Calculated properties

At the RPBE ΔSCF on r2SCAN+rVV10 geometries level, a surface Cu atom (bonded to 9 Cu, and to N of the adsorbate; level with the adsorbate-free surface's top heavy atom) beside intact adsorbed Co(CO)3(NO) on clean (111) surface of copper (surface coverage 1.14 nm⁻²) (remark: its lab check passed, but had no case like this) shows a binding energy of the Cu 2p3/2 photoemission line (zero at the Fermi level, calibrated using one measured line) of 932.68 eV and a Cu 2p3/2 BE shift from the substrate signal of -0.13 eV.